With r²SCAN+rVV10//rev-vdW-DF2, we obtain for the reaction Mo((CH3)3CN)2(N(CH3)2)2* → Mo((CH3)3CN)(N(CH3)2)2* + (CH3)3CN* on Mo(321) precovered with 1.8 (CH3)3CN per nm² (1.67 nm² cell) (remark: the same calculation in rev-vdW-DF2 missed its lab check on clean surfaces' barriers) an energy of the transition state relative to the gas-phase reactant of -3.57 eV.

With optB88-vdW//rev-vdW-DF2, we obtain for the surface reaction SiH₃Cl* → SiH₃* + Cl* on CsCl-type RuSi (110), Ru/Si-terminated, carrying 12.3 F per nm² beforehand (cell cross-section 0.97 nm^2) (remark: the same calculation in rev-vdW-DF2 missed its lab check on clean surfaces' barriers; the layer has a lower arrangement that the search missed; the barrier may be far too high, as the path may not begin at the reactant's lowest pose; the surface itself rearranges; counts from the reactant's rearranged layer; the top may be too high, as its layer is in a higher form than the reactant's; may include a further rebuilding of the surface; only an estimate, as no saddle converged) an energy of the transition state relative to the gas-phase reactant of 1.06 eV.

Calculations on the reaction cyclo[CH(CH2CH3)CH2CH2CH2CH2]* → cyclo[C(CH2CH3)CH2CH2CH2CH2]* + H* on Al/Ru-terminated RuAl(110) with RPBE//rev-vdW-DF2 yield an energy of the transition state relative to the gas-phase reactant of 1.49 eV.

With RPBE//rev-vdW-DF2, we obtain for the step CH₃CH(CH₃)OH* → CH₃CH(CH₂)OH* + H* on hfac-precovered Ru(0001) (1.3 hfac/nm²) (1.59 nm² cell, hfac: hexafluoroacetylacetonate) (remark: any barrier to entering the layer is left out) an energy of the transition state relative to the gas-phase reactant of 0.59 eV.

Calculations on the reaction SiH2I2* → SiHI2* + H* on Si-terminated PtSi(011) (axes b < a < c) precovered with 17.7 Pt per nm² (1.58 nm² cell) with r²SCAN+rVV10//rev-vdW-DF2 (remark: the same calculation in rev-vdW-DF2 missed its lab check on clean surfaces' barriers; the saddle is mainly another motion than the bond's breaking) yield an energy of the transition state relative to the gas-phase reactant of -1.47 eV and an energy of the transition state less that on the clean surface, both relative to the gas of -1.17 eV.

With RPBE//rev-vdW-DF2, we obtain for the reaction Al(C2H5)2(Cp)* → Al(C2H5)(Cp)* + C2H5* on Al/Cu-terminated η2-CuAl(001) (axes b < c < a) (remark: the top lies below the separated reactants or products) an energy of the transition state relative to the gas-phase reactant of 0.08 eV.

Calculations on the reaction SiH3CH3* → CH3* + SiH3* on Si-terminated MnP-type RhSi(011) (axes b < a < c) precovered with 4.4 CH2CHCH2 per nm² (1.58 nm² cell) with RPBE//rev-vdW-DF2 (remark: the barrier may be too high, as the path starts above the reactants' lowest state; the layer rearranges into a higher form than its reference, and a lower one may exist) yield an energy of the transition state relative to the gas-phase reactant of 6.07 eV.

With rev-vdW-DF2, we obtain for the reaction Rh(CH2CHCH2)(CO)2* → Rh(CH2CHCH2)(CO)* + CO* on Rh(111) precovered with 7.9 O per nm² (1.01 nm² cell) (remark: this method missed its lab check on clean surfaces' barriers; the saddle has no imaginary mode on a rigid slab; the layer rearranges into a higher form than its reference, and a lower one may exist; the search may have missed a lower arrangement of the layer) an energy of the transition state relative to the gas-phase reactant of -1.51 eV and an energy of the transition state less that on the clean surface, both relative to the gas of 1.51 eV.

Calculations on the reaction Al(CH3)3* → Al(CH3)2* + CH3* on Al-terminated γ-TiAl(110) precovered with 4.4 N(CH3)2 per nm² (cell cross-section 1.37 nm^2) with rev-vdW-DF2 (remark: this method missed its lab check on clean surfaces' barriers; the saddle has no imaginary mode on a rigid slab; the layer rearranges into a higher form than its reference, and a lower one may exist) yield an energy of the transition state relative to the gas-phase reactant of 0.97 eV.

With RPBE//rev-vdW-DF2, we obtain for the elementary step *SiH₂Cl₂ → *SiHCl₂ + *H on Si-terminated C54-TiSi₂(111) in the presence of 4.4 preadsorbed CH₃CH(CH₃)O per nm² (cell cross-section 1.36 nm^2) (remark: the layer has a lower arrangement that the search missed; the surface itself rearranges; counts from the reactant's rearranged layer; the top may be too high, as its layer is in a higher form than the reactant's; the search may have missed a lower arrangement of the layer; getting through the layer probably has a higher barrier) an energy of the transition state relative to the gas-phase reactant of 2.34 eV.

Calculations on Si₃H₈* → SiH₃SiH₂* + SiH₃* on tetragonal WSi₂(112) (Si-terminated) with 14.5 F/nm² preadsorbed (cell cross-section 1.24 nm^2) with optB88-vdW//rev-vdW-DF2 (remark: the same calculation in rev-vdW-DF2 missed its lab check on clean surfaces' barriers; the layer has a lower arrangement that the search missed; the surface itself rearranges; counts from the reactant's rearranged layer; may include a further rebuilding of the surface; a lower path may have been missed; only an estimate, as no saddle converged) yield an energy of the transition state relative to the gas-phase reactant of 1.98 eV.

With RPBE//rev-vdW-DF2, we obtain for the reaction SiH4* → SiH3* + H* on Ni-terminated δ-Ni2Si(100) (axes b < a < c) precovered with 1.9 (EtCp) per nm² (cell cross-section 1.57 nm^2) (remark: any barrier to entering the layer is left out; the top lies below the separated reactants or products) an energy of the transition state relative to the gas-phase reactant of -0.48 eV.

Calculations on the reaction SiH₄* → SiH₃* + H* on Si-terminated tetragonal MoSi₂(112) precovered with 4.0 PF₃ per nm² (cell cross-section 1.24 nm^2) with optB88-vdW//rev-vdW-DF2 (remark: the same calculation in rev-vdW-DF2 missed its lab check on clean surfaces' barriers; the layer has a lower arrangement that the search missed; the surface itself rearranges; counts from the reactant's rearranged layer; the top may be too high, as its layer is in a higher form than the reactant's; the search may have missed a lower arrangement of the layer) yield an energy of the transition state relative to the gas-phase reactant of 0.56 eV and an energy of the transition state less that on the clean surface, both relative to the gas of 0.29 eV.

Calculations on the reaction SiH2I2* → SiHI2* + H* on Ni/Si-terminated NiSi(111) precovered with 5.2 I per nm² (1.16 nm² cell) with rev-vdW-DF2 (remark: this method missed its lab check on clean surfaces' barriers; the layer rearranges into a higher form than its reference, and a lower one may exist) yield an energy of the transition state relative to the gas-phase reactant of 0.30 eV.

Calculations on H transfer to the surface (Si₂H₆* → SiH₃SiH₂* + H*) on the Si-terminated NbSi₂(101̄2) slab with a preadsorbed Br layer of 6.5 atoms nm⁻² (cell cross-section 1.53 nm^2) with rev-vdW-DF2 (remark: this method missed its lab check on clean surfaces' barriers; the saddle has no imaginary mode on a rigid slab; the surface itself rearranges; any barrier to entering the layer is left out; DFT didn't follow the whole path) yield an energy of the transition state relative to the gas-phase reactant of 0.23 eV.

Calculations on the reaction SiH3N(CH3)2* → N(CH3)2* + SiH3* on Co/Si-terminated CoSi(100) precovered with 3.4 CH2CHCH2 per nm² (1.17 nm² cell) with RPBE//rev-vdW-DF2 (remark: the layer rearranges into a higher form than its reference, and a lower one may exist; only an estimate, as no saddle converged) yield an energy of the transition state relative to the gas-phase reactant of 2.80 eV and an energy of the transition state less that on the clean surface, both relative to the gas of 2.55 eV.